Calculated properties

Crystal  Functional  Shortest interfacial N–Ru bond, adsorbate N to surface Ru [angstrom]  d_max(C-C) within the adsorbate [angstrom]  C–N bond distance in the adsorbate [angstrom]
(CH3)3CNH2 adsorbed on the Ru (0001) facet  rev-vdW-DF2  2.23  1.54  1.51